In4Te3 (Pnnm), interstitial H | the study of a defect (r2SCAN+rVV10, against HSE06's band edges) | mid-gap defect formation energy in the most favourable chemical-potential limit: 1.17 eV
CdHgSeS (R3m), F$_{\mathrm{i}}$ | the study of a defect (r2SCAN, against HSE06's band edges) | mid-gap defect formation energy in the most favourable chemical-potential limit: 0.92 eV | midgap interstitial formation energy E$_{form}$ relative to the elemental phase: -2.01 eV